## Ir$_2$Al$_3$(1 1 0) slab in Immm
r²SCAN results
electron work function: 4.84 eV

## Tl$_2$Ti$_2$O$_7$ in Pnma
r²SCAN results
atomic volume: 11.9 Å3/atom

## U$_2$Mn$_2$C$_3$ in C2/m
r²SCAN results
⟨ε$_2$^inter⟩ (λ = 800–2500 nm): 49.9
volume-normalized absorption cross-section of a small spherical particle in water, averaged over λ = 700–1350 nm: 3.7 μm² per μm³
volume-normalized absorption cross-section of a small spherical particle in water, averaged over λ = 400–700 nm: 13.2 μm² per μm³

## Ca$_4$Nd$_2$Pb$_2$CO in P4/mmm
revTPSS results
heat of formation: -1.01 eV/atom

## TlBi in P4/mmm
r2SCAN+rVV10 results
incompressibility: 42 GPa

## Sr$_3$Ge$_2$P$_2$ in P2$_1$/m
r2SCAN+rVV10 results
crystal density: 3.75 g/cm³
energy above the convex hull of competing phases: 109 meV per atom
crystal binding energy relative to isolated atoms: 3.89 eV/atom
N(E$_F$): 0.20 per eV per atom

## Fe$_3$O$_2$(O$_2$)$_3$(01$\bar{1}$5) slab in R$\bar{3}$m
r²SCAN results
surface energy per unit area: 0.59 J/m^2

## HgSbF$_6$ in P$\bar{1}$
r2SCAN+rVV10 results
incompressibility: 20 GPa

## AlBS$_3$ in Cc
r²SCAN results
atomic volume: 18.3 Å3/atom

## HfTi$_3$Nb$_4$ in P$\bar{4}$m2
GGA-PBEsol results
net magnetization: 0.00 Bohr magnetons per atom

## Ni3BeB2 in Fmm2
r²SCAN results
heat of formation: -0.31 eV/atom

## Zn$_7$CoTe$_8$ in P$\bar{4}$m2
Boltzmann equation in r2SCAN+rVV10 results
remark: without scattering by spins
ratio of largest to smallest principal lattice thermal conductivity at 300 K from the phonon Boltzmann equation at the r²SCAN level: 1.46
300 K lattice thermal conductivity (LTC) in the lowest-κ direction from r2SCAN Boltzmann transport calculations: 14.37 W/m-K
κ$_l$,avg (300 K, phonon BTE, r2SCAN): 18.79 W/m-K
average lattice thermal conductivity at 300 K for a grain size of 50 nm (r2SCAN+rVV10): 4.3 W/m-K

## Cu$_2$Ta$_4$O$_{11}$ in P2$_1$2$_1$2$_1$
r2SCAN+U results
four-phonon contribution to the total scattering rate of heat-carrying phonons at 300 K (BTE, r2SCAN+U): 20.8 %

## TiTe3 in P21/m
vdW-DF3-opt2 results
atomic volume: 26.7 Å3/atom

## SrSnN$_2$ in R$\bar{3}$m, carriers: electrons
PBEsol, with HSE06's band energies results
μ$_n$ from full matrix elements, maximum over axes: 1000 cm²/Vs
ab-plane electron mobility μ$_e$ for tetragonal, trigonal or hexagonal symmetry: 1000 cm²/Vs
μ$_n$ (∥ c): 770 cm²/Vs
product of the electron mobility and the 3/2 power of the relative DOS effective mass: 69 cm²/Vs
electron transport lifetime τ$_{tr}$: 98 fs
magnitude of the thermoelectric power α for electron doping of 10¹⁸ cm⁻³ within that model: 220 uV/K

## TaAlSi in Fdd2
G0W0 from r2SCAN results
G0W0 electron lifetime at 2 eV: 9.3 fs
single-shot GW inelastic MFP of excited electrons at 2 eV: 3.1 nm
single-shot GW inelastic MFP of excited electrons at 5 eV: 1.1 nm
G0W0 quasiparticle lifetime of holes 2 eV below the Fermi level: 5.8 fs
G0W0 hole inelastic mean free path at 2 eV: 2.0 nm